First-principles data

wurtzite AlN (space group P63mc), Ge on Al's site next to Y on Al's site, charge 0, spin 1/2, about C1 symmetry, nucleus: N with 2 Al at 1.83 to 1.84 Å, 1 Ge at 1.91 Å and 1 Y at 2.19 Å, 1.91 Å from the atom with the most spin
functional: r2SCAN on HSE06 geometries
remark: this charge is never the stable one; in a test radical the isotropic part was over 25% off the all-electron value
¹⁴N isotropic hyperfine coupling constant: 48.3 MHz
¹⁴N anisotropic hyperfine constant b (A∥ = a + 2b): 6.16 MHz

beta-silicon nitride (space group P6₃/m), Se_{N}, charge +2, spin 1/2, on the N site with 3 Si at a mean 1.73 Å, about C3h symmetry, nucleus: N with 3 Si at 1.78 Å, 2.75 Å from the atom with the most spin, mean of 2 alike
functional: DD-PBE0 on HSE06 geometries
¹⁴N isotropic hyperfine coupling constant: 19.9 MHz
¹⁴N anisotropic hyperfine constant b (A∥ = a + 2b): 10.0 MHz
¹⁴N quadrupole coupling constant e²qQ/h: -1.00 MHz
atomic spin population (Voronoi partitioning): 0.184 electrons

wurtzite gallium nitride, Ir_{Ga}, charge 0, spin 1, about Cs symmetry, nucleus: N with 3 Ga at 1.91 to 1.96 Å and 1 Ir at 2.04 Å, 2.04 Å from the atom with the most spin, mean of 2 alike
functional: DD-PBE0 on HSE06 geometries
¹⁴N isotropic hyperfine coupling constant: 7.61 MHz
¹⁴N anisotropic hyperfine constant b (A∥ = a + 2b): 2.28 MHz
¹⁴N quadrupole coupling constant e²qQ/h: 0.77 MHz
atomic spin population (Voronoi partitioning): 0.152 electrons

BN (space group F-43m), N on B's site, charge -1, spin 1/2, about Cs symmetry, nucleus: N with 3 B at 1.48 to 1.51 Å, with the most spin
functional: DD-PBE0 on HSE06 geometries
¹⁴N isotropic hyperfine coupling constant: 69.3 MHz
¹⁴N anisotropic hyperfine constant b (A∥ = a + 2b): 23.7 MHz
¹⁴N quadrupole coupling constant e²qQ/h: -0.53 MHz
atomic spin population (Voronoi partitioning): 0.403 electrons

disilicon dinitride oxide (Si₂N₂O) (space group Cmc2₁), Al_{Si}–O_{N}, charge +1, spin 1/2, about C1 symmetry, nucleus: N with 2 Si at 1.76 to 1.78 Å and 1 Al at 1.90 Å, with the most spin
functional: hybrid DFT (HSE06)
¹⁴N isotropic hyperfine coupling constant: 24.6 MHz
¹⁴N anisotropic hyperfine constant b (A∥ = a + 2b): 36.0 MHz
¹⁴N quadrupole coupling constant e²qQ/h: 4.35 MHz
EFG asymmetry parameter η: 0.35
atomic spin population (Voronoi partitioning): 0.757 electrons
Ns↑ − Ns↓ in the atom's PAW sphere: 0.018 electrons